Calculated properties

formula	symmetry	case	method	net spin magnetisation per cell [Bohr magnetons]	highest spin magnetic moment among all atomic sites [Bohr magnetons]
Hf2Si3C5	P3m1	neutral Si vacancy (site 3 of 3), 30-atom cell	PBEsol	1.997	0.234